Simulation summary

Task: estimate the r2SCAN ΔSCF on r2SCAN+rVV10 geometries result for a surface Y atom (bonded to 5 O, and to 2 C of the adsorbate; 1.6 Å below the adsorbate-free surface's top heavy atom) beside the adsorbed product of the step OH* + aniline → NHPh* + H2O on hydroxylated bixbyite Y2O3(111), with 3.1 bridging OH per nm² (coverage 0.52 per nm²) (remark: its lab check passed, but had no case like this; its calibration, in a metal, may not carry over; the product may have lower forms; less sure for a transition metal in a compound).
Answer: Y 3d5/2 binding energy (referenced to the vacuum level of the adsorbate-free surface, calibrated to one measured line) 160.13 eV